low-cristobalite SiO2 (101) facet terminated by single silanols at 4.9/nm², N atom (in C10H24N3W; bonded to 2 C and W) of the adsorbed product of the step O-H* + W(NtBu)2(NMe2)2 → O-W(NtBu)2(NMe2)* + HNMe2, coverage 0.61 per nm²; r2SCAN ΔSCF on r2SCAN+rVV10 geometries (remark: not checked against measurements; the product may have lower forms); core-level N 1s binding-energy shift (relative to N bonded to 2 C and W in gaseous W(NtBu)2(NMe2)2): 0.77 eV; initial-state part of the N 1s shift (relative to N bonded to 2 C and W in gaseous W(NtBu)2(NMe2)2): 1.32 eV; final-state (screening) part of the N 1s shift (relative to N bonded to 2 C and W in gaseous W(NtBu)2(NMe2)2): -0.55 eV
hydroxylated ZrO2(-111) in the monoclinic phase, with 4.5 bridging OH/nm², MoCl5 adsorbed on a full inhibitor layer of trimethoxy(propyl)silane (bound by Si(nPr)(OMe)3 + H* → SiC5H13O2* + CH4O; 2.3 per nm²), 1.33 nm² cell; rev-vdW-DF2//r2SCAN+rVV10 (remark: not checked against measurements; includes a rearrangement of the surface); molecular ΔE_ads (negative for binding): -0.40 eV
an antiparallel bilayer of PtSe2 in AbC AcB stacking, at +2% biaxial strain, sites lettered from the bottom, anions in capitals; rev-vdW-DF2 with spin-orbit coupling (remark: not checked against measurements); valence-band maximum (VBM) energy referenced to the upper vacuum level, at a fraction 0.21 of the path from Γ to K: -5.160 eV; projected weight of the highest-energy valence band state on layer 1 from the bottom: 53 %; projected weight of the highest-energy valence band state on layer 2 from the bottom: 47 %; EC − E_vac (vacuum above, CBM at k = Γ + 0.50(M − Γ)): -4.809 eV; fraction of the CBM state localized on layer 1 from the bottom: 44 %; fraction of the CBM state localized on layer 2 from the bottom: 56 %
orthorhombic TaNi3 (space group Pmmn, orthorhombic), r2SCAN structure, axes a < c < b; PBEsol + Boltzmann transport with a constant mean free path (remark: not checked against measurements); orbital contribution to the transverse MR ratio (3-axis avg., B·λ = 100 T·nm): 1.0 %; orbital contribution to the transverse MR ratio (3-axis avg., B·λ = 1000 T·nm): 31 %; orbital Δρ∥/ρ0 averaged over three axes at Bℓ = 100 T·nm: 0.47 %; orbital Δρ∥/ρ0 averaged over three axes at Bℓ = 1000 T·nm: 9.7 %
diamond cubic Si (space group Fd-3m), As on Si's site next to Zn on Si's site, charge +1, spin 1, about C3v symmetry, nucleus: Si with 4 Si at 2.33 to 2.36 Å, 3.86 Å from the atom with the most spin, mean of 3 alike; DFT-HSE06 (remark: the ground state is unsure; probably depends on the cell's size); net unpaired spin inside the atomic Voronoi polyhedron: 0.012 electrons; net s-electron spin within the atom's projector augmented-wave sphere: -0.001 electrons; net p-electron spin within the atom's projector augmented-wave sphere: 0.003 electrons; atomic d spin population ρd (PAW sphere): 0.002 electrons
clean monoclinic HfO2(001), ordered monolayer of the alcohol C4H10O (R-OH → RO* + H*, R = butyl, H* on a surface anion), 3.79 molecules per nm², 1 per cell; rev-vdW-DF2 (remark: this kind of calculation missed its lab check; such changes were mostly too negative); ΔΦ (vacuum level shift, no band bending): -1.48 eV
gaseous OsCp, name: (cyclopentadienyl)osmium; ωB97X-D3(BJ) (remark: a structure keeps a stray imaginary mode); Hirshfeld partial charge on osmium: -0.01 e; charge on the Cp moiety from Hirshfeld population analysis: 0.01 e; Hirshfeld ρs(Os): 0.93; Hirshfeld spin population on the Cp ligand: 0.07
hexagonal La2O3 (space group P-3m1, trigonal), cobalt-for-lanthanum substitution (CoLa), in its lowest form at each charge; DFT-HSE06 (remark: not checked against measurements); Ω_rel for q = -2 with EF at the valence-band maximum: 6.0 Å³; charge-state -2 relaxation volume, Fermi level pinned to the conduction band edge: 4.3 Å³
clean (010)-oriented NiSi surface (Pnma convention, b shorter than a and c), surface Ni atom (bonded to 4 Si, and to Cl of the adsorbate; 0.2 Å above the adsorbate-free surface's top heavy atom) beside reacted SiMeCl3 (split into CH3Cl2Si (on Ni and Si) and Cl (on Si)), coverage 0.89 per nm²; r2SCAN on r2SCAN+rVV10 geometries (remark: the thin slab distorts; the surface is metastable, as it has a lower form; other products may be lower); ground-state q_Bader(Ni): -0.38 e; Q_Bader of Ni (final state, incl. core-hole charge): 0.00 e
C54 TiSi2 (space group Fddd, orthorhombic), (110) top surface, current in that plane and perpendicular to [1-10], single crystal with fully diffuse surfaces, with a the shortest axis and c the longest; r2SCAN + a Boltzmann size-effect model (remark: not checked against measurements; its bulk resistivity comes from a calculation that missed its lab check); resistivity of a 5 nm wide square wire at 295 K: 36.0 uOhm cm; resistivity of a 10 nm wide square wire at 295 K: 23.7 uOhm cm; resistivity of a 20 nm wide square wire at 295 K: 17.5 uOhm cm
H at the Σ11 (113) symmetric tilt boundary about [1-10] in fcc Rh, interstitial, 8.35 solute atoms per nm²; LAK + Landauer transport (remark: the same calculation in r2SCAN missed its lab check on pure metals' clean boundaries); change in specific resistance relative to the clean grain boundary: 0.040 fΩ m²; area-specific resistance: 0.226 fΩ m²; 1 − T̄ (T̄ = mean electron transmission probability): 35.1 %; areal Landauer conductance: 1.548 ×10¹⁵ S/m²
bare TiN(100) surface, full inhibitor layer of methanethiol (bound by MeSH → CH3S* + ½ H2), 1.78 nm² cell, 6.2 molecules per nm²; r2SCAN+rVV10 (remark: its electronic state is in doubt); work function Φ: 3.61 eV
a-Al2O3 (7.2 OH/nm²), reaction [C3H7O]* + MoO2Cl2 → Cl* + [C3H7O]MoO2Cl at a full inhibitor layer of isopropanol (bound by iPrOH + OH* → C3H7O* + H2O; 3.6 per nm²), less one molecule per cell,, 1.11 nm² cell; r2SCAN+rVV10 (remark: an unconfirmed saddle; one patch of a glass that a learned potential made; the slab has a lower form); Bader partial charge on the reacting Al atom in the transition-state structure: 2.57 e; Bader partial charge on the reacting O atom in the transition-state structure: -1.15 e; Bader partial charge on the reacting Mo atom in the transition-state structure: 2.56 e; Bader partial charge on the reacting Cl atom in the transition-state structure: -0.74 e
cubic Al (space group Fm-3m, cubic), free-standing 0.69 nm thick (111) film, 3 atomic layers, with 7.3 N atoms/nm² adsorbed in an ordered layer on the top face; RPBE on rescaled r2SCAN geometries (remark: not checked against measurements); nitrogen adsorption energy ΔE_ads per adatom (referenced to ½ N2, negative if favorable, without zero-point correction): -0.81 eV
reaction Ru(dmbd)(CO)3(g) → Ru(s) + dmbd(g) + 3 CO(g), dmbd: 2,3-dimethylbutadiene; ωB97M(2) with measured sublimation enthalpies (remark: the same calculation in ωB97M-V missed its lab check); 298 K reaction enthalpy: 2.33 eV
hexagonal TaN (space group P-6m2, hexagonal), interstitial carbon diffusion, at rest C takes a site of N and pushes that atom out; DFT-r2SCAN (remark: not checked against measurements; a lower path may have been missed); activation barrier for 3D migration neglecting zero-point vibrational energy: 3.20 eV; migration energy for three-dimensional diffusion including zero-point energy: 3.12 eV